Computed values

- LiVS3 (space group #8): r²SCAN+D3(BJ)-ATM harmonic mean of the directional hole effective masses 1.636 mₑ
- gallium tantalate (space group #216): r2SCAN meta-GGA (remark: doubtful) harmonic mean of the directional hole effective masses 3.527 mₑ
- ordered Hg0.25Mg0.75S0.75Te0.25 (space group #160): DFT (PBEsol) (remark: doubtful: the gap is so narrow that the bands may be inverted) harmonic mean of the directional hole effective masses 0.164 mₑ
- BiCuO2 (space group #194): DFT (PBEsol) harmonic mean of the directional hole effective masses 1.526 mₑ, G_Hill 18.56 GPa, Young's modulus (Voigt–Reuss–Hill average) 52.63 GPa, stiffness matrix element C11 135.2 GPa, stiffness matrix element C12 70.84 GPa
- Ga5AlN6 (space group #65): HSE06 hybrid DFT (remark: doubtful) harmonic mean of the directional hole effective masses 0.604 mₑ
- cadmium metaniobate (space group #12): AM05+U harmonic mean of the directional hole effective masses 1.211 mₑ
- Cs2HfSe3 (space group #63): TASK (remark: doubtful) harmonic mean of the directional hole effective masses 0.609 mₑ
- Cu3PSe4 (space group I-42m): r2SCAN meta-GGA (remark: doubtful: the gap is so narrow that the bands may be inverted) harmonic mean of the directional hole effective masses 0.159 mₑ
- Y2Ga2AlAs5 (space group #160): DFT (PBEsol) harmonic mean of the directional hole effective masses 0.260 mₑ
- Hf2TiO6 (space group C2/m): r²SCAN+D3(BJ)-ATM harmonic mean of the directional hole effective masses 3.162 mₑ
- K2InBr5 (space group C2): DFT-LDA harmonic mean of the directional hole effective masses 3.009 mₑ
- PbSiS4 (space group #82): TASK harmonic mean of the directional hole effective masses 0.828 mₑ
- AlNbO4 (space group Pnc2): r²SCAN+D3(BJ)-ATM (remark: doubtful) harmonic mean of the directional hole effective masses 2.002 mₑ
- Na2SrSbH (space group #123): DFT (PBEsol) (remark: doubtful: the gap is so narrow that the bands may be inverted) harmonic mean of the directional hole effective masses 0.244 mₑ
- ordered MgAl0.25Ga0.75AsO (space group #1): optPBE-vdW harmonic mean of the directional hole effective masses 2.714 mₑ, formation energy referenced to the Pca21 phases of MgGaAsO and MgAlAsO 0.388 meV per atom
- InBi2AsTa4O16 (space group #1): N12 (remark: doubtful) harmonic mean of the directional hole effective masses 3.801 mₑ